{"compound": "Mg2SiO4", "space_group": "P-3m1", "system": "+3% biaxial strain in the (0001) plane, other dimensions held", "expt.": "unstrained Mg2SiO4 (olivine): refractive index 1.651 (at 589 nm, mean index)", "method": "HSE06+BSE", "binding energy Eb of the lowest-energy direct exciton [eV]": 0.730, "refractive index at λ = 589 nm from the Bethe–Salpeter equation": 1.721}
{"compound": "Rb2CaCl4", "space_group": "I4/mmm", "method": "HSE06+BSE", "binding energy Eb of the lowest-energy direct exciton [eV]": 1.045, "first bright exciton energy EX [eV]": 5.259, "refractive index at λ = 589 nm from the Bethe–Salpeter equation": 1.713}
{"compound": "mazorite (Ba₃P₂O₈)", "expt.": "refractive index 1.645 (at 589 nm, greatest principal value)", "method": "HSE06+BSE", "binding energy Eb of the lowest-energy direct exciton [eV]": 0.814, "refractive index at λ = 589 nm from the Bethe–Salpeter equation": 1.859}
{"compound": "SiO₂ (silica)", "space_group": "C222₁, no. 20", "system": "uniaxial [001] strain of +4.5%", "expt.": "unstrained SiO2 (amorphous): refractive index 1.458 (fibre core); unstrained SiO2 (α-quartz, P3121): exciton binding energy 0.6 eV (single crystal, approximate, absorption edge minus first exciton peak)", "method": "HSE06+BSE", "remark": "doubtful: the cell's symmetry or starting geometry may have kept it from a lower structure", "binding energy Eb of the lowest-energy direct exciton [eV]": 1.385, "refractive index at λ = 589 nm from the Bethe–Salpeter equation": 1.534}
{"compound": "RbLiTeO₄", "space_group": "I-4, no. 82", "method": "HSE06+BSE", "binding energy Eb of the lowest-energy direct exciton [eV]": 2.433, "first bright exciton energy EX [eV]": 3.437}
{"compound": "AgInC₄N₄", "space_group": "P-43m, no. 215", "system": "external pressure of 3 GPa", "method": "HSE06+BSE", "binding energy Eb of the lowest-energy direct exciton [eV]": 1.936, "first bright exciton energy EX [eV]": 3.890, "refractive index at λ = 589 nm from the Bethe–Salpeter equation": 1.703}
{"compound": "La₃LuO₆ (lanthanum lutetium oxide)", "space_group": "P3m1, no. 156", "system": "uniaxially strained by +3.6% along [0001], zero transverse strain", "method": "HSE06+BSE", "remark": "doubtful", "binding energy Eb of the lowest-energy direct exciton [eV]": 0.577, "refractive index at λ = 589 nm from the Bethe–Salpeter equation": 2.158}
{"compound": "wurtzite beryllium oxide", "system": "[11-20]–[0001] shear strain: +5.4%", "expt.": "unstrained BeO (P63mc): refractive index 1.73; unstrained BeO (wurtzite, P63mc): exciton binding energy 0.175 eV", "method": "HSE06+BSE", "binding energy Eb of the lowest-energy direct exciton [eV]": 0.647, "first bright exciton energy EX [eV]": 8.726, "refractive index at λ = 589 nm from the Bethe–Salpeter equation": 1.793}
{"compound": "K2NiF4-type rubidium tetrafluorozincate", "method": "HSE06+BSE", "binding energy Eb of the lowest-energy direct exciton [eV]": 2.263, "first bright exciton energy EX [eV]": 6.421, "refractive index at λ = 589 nm from the Bethe–Salpeter equation": 1.516}
{"compound": "layered antiperovskite Li7O2Br3", "space_group": "I4/mmm", "method": "HSE06+BSE", "binding energy Eb of the lowest-energy direct exciton [eV]": 0.629, "first bright exciton energy EX [eV]": 5.717, "refractive index at λ = 589 nm from the Bethe–Salpeter equation": 1.985}
{"compound": "ScAl3N4", "space_group": "Amm2", "method": "HSE06+BSE", "binding energy Eb of the lowest-energy direct exciton [eV]": 0.292, "refractive index at λ = 589 nm from the Bethe–Salpeter equation": 2.370}
{"compound": "Na₂BaS₂ (sodium barium sulfide)", "space_group": "P-3m1, no. 164", "method": "HSE06+BSE", "binding energy Eb of the lowest-energy direct exciton [eV]": 0.572, "first bright exciton energy EX [eV]": 3.567, "refractive index at λ = 589 nm from the Bethe–Salpeter equation": 2.299}